{"formula": "TiTaRh intermetallic", "sg": "C2/m", "xc": "r2SCAN", "average Bader volume of Ti [Å³]": 10.7, "average Bader volume of Ta [Å³]": 17.5, "average Bader volume of Rh [Å³]": 19.8}
{"formula": "Au5Zn3In", "sg": "P63/mcm", "xc": "r2SCAN", "average Bader volume of Au [Å³]": 20.2, "average Bader volume of Zn [Å³]": 11.8, "average Bader volume of In [Å³]": 16.1}
{"formula": "Sc3NiIr2Al3 intermetallic", "sg": "P-62m", "xc": "r2SCAN", "average Bader volume of Sc [Å³]": 10.5, "average Bader volume of Ni [Å³]": 26.8, "average Bader volume of Ir [Å³]": 31.2, "average Bader volume of Al [Å³]": 9.2}
{"formula": "C12H11ClN4O4", "sg": "P-1", "xc": "r2SCAN+rVV10", "average Bader volume of C [Å³]": 9.0, "average Bader volume of H [Å³]": 5.1, "average Bader volume of O [Å³]": 16.7, "average Bader volume of N [Å³]": 13.0, "average Bader volume of Cl [Å³]": 27.9}
{"formula": "Na2ZnH4", "sg": "Pnma", "xc": "r2SCAN", "average Bader volume of Na [Å³]": 9.8, "average Bader volume of Zn [Å³]": 17.0, "average Bader volume of H [Å³]": 12.4}
{"formula": "cobalt tantalum oxide Co2Ta2O7", "sg": "C2/m", "xc": "r2SCAN+U", "average Bader volume of Co [Å³]": 10.4, "average Bader volume of Ta [Å³]": 10.5, "average Bader volume of O [Å³]": 15.1}
{"formula": "BaCa19 intermetallic", "sg": "P4/mmm", "xc": "r2SCAN", "average Bader volume of Ba [Å³]": 42.8, "average Bader volume of Ca [Å³]": 44.2}
{"formula": "sodium thallium cerium bromide Na2TlCeBr6", "sg": "R3", "xc": "r2SCAN+U", "average Bader volume of Na [Å³]": 10.0, "average Bader volume of Tl [Å³]": 33.8, "average Bader volume of Ce [Å³]": 21.5, "average Bader volume of Br [Å³]": 43.9}
{"formula": "copper zinc rhodium fluoride CuZnRhF6", "sg": "P42nm", "xc": "r2SCAN", "average Bader volume of Cu [Å³]": 10.6, "average Bader volume of Zn [Å³]": 8.9, "average Bader volume of Rh [Å³]": 12.8, "average Bader volume of F [Å³]": 12.6}
{"formula": "MnRhGeO6", "sg": "P42nm", "xc": "r2SCAN+U", "average Bader volume of Mn [Å³]": 6.7, "average Bader volume of Rh [Å³]": 10.5, "average Bader volume of Ge [Å³]": 6.0, "average Bader volume of O [Å³]": 10.7}
{"formula": "PdSrBN", "sg": "P4/nmm", "xc": "r2SCAN", "average Bader volume of Sr [Å³]": 17.1, "average Bader volume of Pd [Å³]": 17.6, "average Bader volume of B [Å³]": 5.8, "average Bader volume of N [Å³]": 18.7}
{"formula": "niobium vanadium boride NbVB4", "sg": "Immm", "xc": "r2SCAN", "average Bader volume of Nb [Å³]": 10.9, "average Bader volume of V [Å³]": 8.6, "average Bader volume of B [Å³]": 8.0}